When a substitutional B impurity at the Si site next to a C antisite on the Si site in 3C-SiC (F4̄3m) (3C polytype, charge 0, spin 1/2, about Cs symmetry, nucleus: C with 1 C at 1.68 Å and 3 Si at 1.92 to 1.93 Å, 2.55 Å from the atom with the most spin) is calculated with PBEsol on HSE06 geometries, the ¹³C isotropic hyperfine parameter a_iso is 39.6 MHz, the ¹³C anisotropic hyperfine parameter b (A∥ = a + 2b) is 5.61 MHz and the atomic spin population (Voronoi partitioning) is 0.054 electrons.

We ran DD-PBE0 on HSE06 geometries on a substitutional Ca impurity at the Al site next to a substitutional Sc impurity at the Al site in wurtzite AlN (charge 0, spin 1/2, about C1 symmetry, nucleus: Ca with 4 N at 2.18 to 2.23 Å, part of the defect, 2.23 Å from the atom with the most spin) (remark: the isotropic part lacks core polarization) and found that its ⁴³Ca Fermi contact coupling is -13.5 MHz and its anisotropic ⁴³Ca hyperfine constant b (A∥ = a + 2b) is -8.14 MHz.

We ran HSE06 on r2SCAN+rVV10 geometries on tetragonal (P42/nmc) HfO2 with Y on 6.25% of the cation sites and Ta on 6.25% of the cation sites (clamped to the polar phase's (001) plane at 0% biaxial strain, in its own lowest orientation, one quasi-random Hf28Y2Ta2O64 cell) (remark: the same calculation in r2SCAN+rVV10 missed its lab check; the tetragonal cell is distorted, and is tetragonal only on average) and found that its relative energy with respect to the ferroelectric Pca2_1 film is 54.5 meV per formula unit.

When one impact of a neutral 25 eV Xe atom on Si(100)-(2×1):F with one F per dimer Si atom (polar angle 0°, aim 0.1 Å from highest Si, trajectory clearing F at 1.5 Å above the top by 0.59 Å and Si at the top by 0.10 Å, T_slab = 0 K, depth origin at the host's highest atom, positive downward) is calculated with r2SCAN molecular dynamics (remark: one trajectory, not a mean), the nearest-neighbor distance dNN of the projectile at 60.7 fs is 2.58 Å, the nearest-neighbor distance dNN of the projectile at 76.7 fs is 2.28 Å, the nearest-neighbor distance dNN of the projectile at 131.9 fs is 2.83 Å, the nearest-neighbor distance dNN of the projectile at 257.3 fs is 2.85 Å, the nearest-neighbor distance dNN of the projectile at 374.3 fs is 3.53 Å and the nearest-neighbor distance dNN of the projectile at 440.3 fs is 3.86 Å.

We ran DD-r2SCAN on the Cu interstitial in zinc blende SiGe (F4̄3m) (alloy with ordered site occupancy, spin-only moment 0 μ_B at charge state +1, 1 μ_B at charge state 0) (remark: such barriers missed their lab check, and real ones can be far lower) and found that its Marcus barrier for electron capture in charge state +1 is 0.98 eV.

We ran r2SCAN+rVV10 on the etch step Br2(g) → Br (on 1 O) + Br (on 2 In) (Br2 breaking its Br-Br bond) on bare bixbyite In2O3(111) (1.78 nm² cell) and found that its ZPE correction to Ea (adsorbed state → TS) is -0.01 eV, its zero-point correction to the barrier measured from the separated reactants is 0.00 eV, its change in zero-point energy upon adsorption, before reaction is 0.02 eV and its ZPE(product) − ZPE(separated reactants) is 0.01 eV.

We ran RPBE on grain boundary diffusion of Mg in bcc Mo along the Σ3(112)[11̄0] symmetric tilt boundary (remark: the same calculation in r2SCAN missed its lab check) and found that its relative energy of substitutional Mg, referenced to the most stable Mg state there is 0.00 eV and its relative stability of the Mg_Mo–V_Mo pair (energy above the most stable Mg state there) is 2.22 eV.

We ran harmonic transition-state theory on RPBE//rev-vdW-DF2 on the reaction Ir(CH2CHCHCH2)(Cp)* + O* → Ir(CH2CHCHCH2)* + cyclo[CH(O)CHCHCHCH]* on Ir(211) (remark: the path may rise further; a lower minimum lies just before the saddle; only an estimate, as no saddle converged) and found that its log10(kf/s⁻¹) at 200 °C, per site at unit coverages is -10.7, its log10(kf/s⁻¹) at 300 °C, per site at unit coverages is -6.5 and its log10(kf/s⁻¹) at 400 °C, per site at unit coverages is -3.6.